| Crystal | Symmetry | Case | Method | Remark | Surface energy γ [J/m²] | lab value |
|---|---|---|---|---|---|---|
| hcp cadmium | P63/mmc, no. 194 | (0001) facet, 10.6 Å film | DFT-PBEsol | - | 0.51 | Cd (phase not stated): mean surface energy = 0.67 J/m² (573 K) |
| niobium carbide (NbC) | P63/mmc, no. 194 | (0001) facet, 4.4 Å film | revPBE | doubtful: it includes the strain energy of another functional's geometry | 1.72 | NbC (Fm-3m): mean surface energy = 2.35 J/m² |